According to r²SCAN, Ga replacing Hf adjacent to Si replacing Hf in HfZrO4 (Pc, #7) (polar orthorhombic phase, Hf and Zr in alternate (001) planes, charge -1, C1 symmetry, local vibrational mode: the 2nd highest of 3, mainly a stretch of O-Si) has a mode kinetic energy fraction on O at 1.66 Å from the defect's Si of 0.60, a KE(defect Si)/KE(mode) of 0.18, a mode kinetic energy fraction on O at 1.64 Å from the defect's Si of 0.12 and a mode kinetic energy fraction on O at 1.68 Å from the defect's Si of 0.06.
At the r²SCAN level, Be replacing In adjacent to N replacing P in zinc blende InP (F-43m, #216) (charge +2, Cs symmetry, local vibrational mode: the 4th highest of 9 found about its light atoms) shows a KE(defect Be)/KE(mode) of 0.64, a fraction of the mode's kinetic energy on a P atom 2.16 Å from the defect's Be atom (larger fraction of 2 such atoms) of 0.14, a mode KE fraction on one P at 2.16 Å from defect Be (lower of 2 values) of 0.14, a KE(defect N)/KE(mode) of 0.02 and an angle between ⟨111⟩ and the displacement of the defect Be atom of 17 °.
At the r²SCAN level, C replacing S adjacent to Se replacing S in molybdenite (MoS2) (P63/mmc, #194) (2H polytype, at the measured lattice, charge 0, C3v symmetry, local vibrational mode: the 2nd highest of 3) shows a KE(defect C)/KE(mode) of 0.83, a kinetic energy distribution (KED) fraction for one molybdenum atom 2.02 Å from the defect's carbon of 0.05, a fraction of the mode's kinetic energy on a Mo atom 2.01 Å from the defect's C atom (larger fraction of 2 such atoms) of 0.05, a mode KE fraction on one Mo at 2.01 Å from defect C (lower of 2 values) of 0.05 and a vibration angle of the defect's C atom with respect to the c-axis of 1 °.
According to r²SCAN, Al replacing La adjacent to a H interstitial defect in hexagonal La2O3 (charge -1, Cs symmetry, local vibrational mode: the 2nd highest of 7) has a KE(defect H)/KE(mode) of 0.93 and a vibration angle of the defect's H atom with respect to the c-axis of 67 °.
At the r²SCAN level, Mg replacing Si adjacent to S replacing O in alpha-quartz SiO2 (charge +2, C1 symmetry, local vibrational mode: the only one, mainly a stretch of O-S, in a phonon gap) (remark: may lie within the host's longitudinal optical band) shows a mode kinetic energy fraction on O at 1.59 Å from the defect's S of 0.54, a KE(defect S)/KE(mode) of 0.17 and a mode kinetic energy fraction on O at 1.62 Å from the defect's S of 0.14.
At the r²SCAN level, a N interstitial defect in β-SiC (3C polytype, charge 0, C2v symmetry, local vibrational mode: the 4th highest of 4, in a phonon gap) shows a fraction of the mode's kinetic energy on a Si atom 1.69 Å from the defect's N atom (larger fraction of 2 such atoms) of 0.14, a mode KE fraction on one Si at 1.69 Å from defect N (lower of 2 values) of 0.14, a KE(defect N)/KE(mode) of 0.14, a kinetic energy distribution (KED) fraction for one carbon atom 1.39 Å from the defect's nitrogen of 0.11, a mode kinetic energy fraction on the larger contributor of 2 nearby C atoms of 0.08 and a normalised kinetic energy distribution (KED) weight of the C atom contributing less to the mode out of 2 nearby of 0.07.
At the r²SCAN level, Al replacing Mg adjacent to B replacing Mg in B1 MgO (charge +1, Cs symmetry, local vibrational mode: the 2nd highest of 3) shows a KE(defect B)/KE(mode) of 0.57, a kinetic energy distribution (KED) fraction for the more strongly contributing of 2 O atoms located 1.55 Å from the defect B of 0.09, a mode kinetic energy fraction on O at 1.55 Å from the defect B atom (lower value of 2 such neighbors) of 0.05, a mode kinetic energy fraction on O at 1.54 Å from the defect's B of 0.05, a kinetic energy distribution (KED) fraction for one magnesium atom 2.54 Å from the defect's boron of 0.02 and an angle between ⟨111⟩ and the displacement of the defect B atom of 19 °.
According to r²SCAN, N replacing O adjacent to an Al vacancy in rhombohedral LaAlO3 (R-3c, #167) (charge +2, C1 symmetry, local vibrational mode: the 2nd highest of 3 found about its light atoms, an asymmetric O-N-O stretch) has a KE(defect N)/KE(mode) of 0.62, a mode kinetic energy fraction on O at 1.27 Å from the defect's N of 0.26, a mode kinetic energy fraction on O at 1.26 Å from the defect's N of 0.11 and a vibration angle of the defect's N atom with respect to the c-axis of 32 °.
At the r²SCAN level, B replacing Ga adjacent to Sc replacing Ga in α-GaN (charge 0, Cs symmetry, local vibrational mode: the 6th highest of 6, mainly a stretch of N-B, in a phonon gap) shows a KE(defect B)/KE(mode) of 0.52, a mode kinetic energy fraction on N at 1.75 Å from the defect's B of 0.10, a mode kinetic energy fraction on N at 1.61 Å from the defect's B of 0.07, a mode kinetic energy fraction on N at 1.65 Å from the defect's B of 0.06, a mode kinetic energy fraction on N at 1.64 Å from the defect's B of 0.06 and a fractional contribution to the mode kinetic energy from a Sc atom in the neighbourhood of the defect of 0.02.
At the r²SCAN level, Hf replacing Zr adjacent to N replacing O in monoclinic ZrO2 (P21/c, #14) (charge +2, at a 3-fold site of O, C1 symmetry, local vibrational mode: the only one, mainly a stretch of O-N) shows a KE(defect N)/KE(mode) of 0.55 and a mode kinetic energy fraction on O at 1.39 Å from the defect's N of 0.44.
At the r²SCAN level, C replacing As adjacent to Te replacing As in zinc blende GaAs (F-43m, #216) (charge 0, Cs symmetry, local vibrational mode: the 2nd highest of 3) shows a KE(defect C)/KE(mode) of 0.94, a fraction of the mode's kinetic energy on a Ga atom 2.06 Å from the defect's C atom (larger fraction of 2 such atoms) of 0.03, a mode KE fraction on one Ga at 2.06 Å from defect C (lower of 2 values) of 0.03 and an angle between ⟨110⟩ and the displacement of the defect C atom of 1 °.
At the r²SCAN level, Be replacing Ga adjacent to an As vacancy in CuAu-I ordered InGaAs2 (P-4m2, #115) (In and Ga in alternate (001) planes (the real alloy is mostly random), charge +2, Cs symmetry, local vibrational mode: the 2nd highest of 3) shows a KE(defect Be)/KE(mode) of 0.93, a kinetic energy distribution (KED) fraction for the more strongly contributing of 2 As atoms located 2.23 Å from the defect Be of 0.03, a mode kinetic energy fraction on As at 2.23 Å from the defect Be atom (lower value of 2 such neighbors) of 0.03 and a vibration angle of the defect's Be atom with respect to the c-axis of 90 °.
According to r²SCAN, Si replacing In adjacent to an O interstitial in cubic In2O3 (charge +2, C1 symmetry, local vibrational mode: the 2nd highest of 5, mainly a stretch of O-Si) has a mode kinetic energy fraction on O at 1.74 Å from the defect's Si of 0.64, a KE(defect Si)/KE(mode) of 0.22, a mode kinetic energy fraction on O at 1.91 Å from the defect's Si of 0.03, a mode kinetic energy fraction on O at 1.77 Å from the defect's Si of 0.02 and an angle between ⟨110⟩ and the displacement of the defect Si atom of 18 °.
According to r²SCAN, O replacing As adjacent to Si replacing Al in B3 AlAs (charge 0, C3v symmetry, local vibrational mode: the 3rd highest of 8, 2-fold degenerate, in a phonon gap) (remark: less sure, as it changed much with one k-point) has a KE(defect Si)/KE(mode) of 0.38, a proportion of the vibrational mode's kinetic energy carried by an As neighbour 2.45 Å away from the Si of the defect (greatest share of 3 such neighbours) of 0.04, a fractional contribution to the mode's kinetic energy from the 2nd largest contributor of 3 arsenic atoms 2.45 Å from the defect's silicon of 0.04, a fractional contribution to the mode's kinetic energy from the 3rd largest contributor of 3 arsenic atoms 2.45 Å from the defect's silicon of 0.04, a largest single-atom fractional contribution to the kinetic energy of the mode among 3 nearby aluminum atoms of 0.04 and a squared amplitude of the normalised mass-weighted eigenvector on a nearby Al atom (2nd largest value among 3 such atoms) of 0.03.